Computed values

compound & method & remark & result \\
\hline
Ti_Mo in free-standing monolayer 2H-MoS$_2$ under 4% biaxial tensile strain & HSE06 & a lower bound, as the guest's own compounds aren't counted; not checked against measurements & formation energy E$_f$ of the neutral defect in the Mo-rich limit, relative to hcp Ti -0.72 eV; formation energy E$_f$ of the neutral defect in the S-rich limit, relative to hcp Ti -3.49 eV \\
Se on S's site in free-standing monolayer GeS (puckered) & HSE06 & not checked against measurements & neutral-defect formation energy with μ_Se from solid Se and μ_S from α-S 0.11 eV \\
substitutional Si on the W site next to Se vacancy in freestanding 2H-WSe$_2$ monolayer & rev-vdW-DF2 & not checked against measurements & formation energy when neutral (from diamond-structure Si, bcc W and solid Se) 4.85 eV \\
Te-site CH$_2$ substitutional in a freestanding trigonal-prismatic (2H) MoTe$_2$ monolayer & rev-vdW-DF2 & a lower bound, as the guest's own compounds aren't counted; not checked against measurements & formation energy of the defect in its neutral state, Mo-rich, with C from graphite and H from H$_2$ gas 1.23 eV; formation energy of the defect in its neutral state, Te-rich, with C from graphite and H from H$_2$ gas 1.49 eV \\
substitutional Rh on the Pt site adjacent to a Se vacancy in freestanding single-layer 1T-PtSe$_2$ & rev-vdW-DF2 & depends on the cell's size; not checked against measurements & formation energy when neutral (from fcc Rh, fcc Pt and solid Se) 2.02 eV \\
Si_Sn in a puckered SnS single layer without substrate & HSE06 & the same atoms are lower as another defect; a lower bound, as the guest's own compounds aren't counted; not checked against measurements & E$_f$ (q = 0, Sn-rich, μ_Si = μ(diamond-structure Si)) 0.79 eV; E$_f$ (q = 0, S-rich, μ_Si = μ(diamond-structure Si)) -0.02 eV \\
substrate-free 1L h-BN with one adsorbed Zr atom & rev-vdW-DF2 & not checked against measurements & ΔH$_f$ for q = 0 with hcp Zr as the reservoir 5.23 eV \\
tantalum occupying one tungsten site in a single layer of 2H-WS$_2$ in vacuum with both in-plane lattice constants reduced by 2% & HSE06 & depends on the cell's size; a lower bound, as the guest's own compounds aren't counted; not checked against measurements & E$_{form}$ of the neutral defect, W-rich, Ta reference: bcc bulk -0.28 eV; E$_{form}$ of the neutral defect, S-rich, Ta reference: bcc bulk -2.98 eV \\
S on Te's site in free-standing monolayer 2H-WTe2 & HSE06 & a lower bound, as the guest's own compounds aren't counted; not checked against measurements & formation energy E$_f$ of the neutral defect in the W-rich limit, relative to alpha-S -1.22 eV; formation energy E$_f$ of the neutral defect in the Te-rich limit, relative to alpha-S -1.03 eV \\
Cr adsorbed on a freestanding phosphorene monolayer & HSE06 & the same atoms are lower as another defect; a hybrid suits the metal reservoir poorly; not checked against measurements & defect formation energy in the neutral charge state, with the Cr chemical potential set by bcc Cr 1.55 eV \\
Al_Ge in a puckered GeSe single layer without substrate & HSE06 & a lower bound, as the guest's own compounds aren't counted; not checked against measurements & E$_{form}$ of the neutral defect, Ge-rich, Al reference: fcc bulk -0.60 eV; E$_{form}$ of the neutral defect, Se-rich, Al reference: fcc bulk -0.96 eV \\
an adatom of N on free-standing monolayer ZrNCl (β) & r²SCAN+rVV10 & the same atoms are lower as another defect; not checked against measurements & ΔH$_f$(q = 0) vs N$_2$ gas 4.88 eV \\
Cl adsorbed on free-standing single-layer SnO & r²SCAN+rVV10 & not checked against measurements & ΔH$_f$(q = 0) vs Cl$_2$ gas -0.79 eV \\
vanadium on W's site in free-standing monolayer WSi2N4 & rev-vdW-DF2 & not checked against measurements & neutral-defect formation energy versus bcc V and bcc W -0.10 eV \\
vanadium on Ti's site in free-standing monolayer TiS3 & r²SCAN+rVV10 & a lower bound, as the guest's own compounds aren't counted; not checked against measurements & E$_{form}$ of the neutral defect, Ti-rich, V reference: bcc bulk 1.45 eV; E$_{form}$ of the neutral defect, S-rich, V reference: bcc bulk -3.02 eV \\
an adatom of Sb on free-standing monolayer 1T-ZrS2 & HSE06 & not checked against measurements & formation energy in the neutral charge state (μ_Sb from bulk Sb) 1.93 eV \\
an adatom of In on free-standing monolayer 1T-ZrSe2 & r²SCAN+rVV10 & depends on the cell's size; not checked against measurements & formation energy in the neutral charge state (μ_In from bulk In) 0.16 eV \\
Ga-site Pb in free-standing GaS single layer & r²SCAN+rVV10 & not checked against measurements & E$_f$(q=0) relative to fcc Pb and solid Ga 2.31 eV \\